DFT results

compound  system  method  remark  result
gaseous ZrHCl  name: chlorohydridozirconium  ωB97M-V//ωB97X-D3(BJ)  -  Zr(5s) character of the attached electron's orbital at the anion's equilibrium geometry 57 %; Zr(4d) character of the attached electron's orbital at the anion's equilibrium geometry 37 %; contribution from outside the free atoms' occupied shells to the extra electron's orbital in the optimised anion 6 %; root-mean-square radius of the excess electron's orbital at the optimized anion geometry 2.3 angstrom
gaseous ZrBr2  name: zirconium dibromide  ωB97M-V//ωB97X-D3(BJ)  a ground state's spin is unsure  Zr(5s) character of the attached electron's orbital at the anion's equilibrium geometry 60 %; Zr(4d) character of the attached electron's orbital at the anion's equilibrium geometry 38 %; root-mean-square radius of the excess electron's orbital at the optimized anion geometry 2.2 angstrom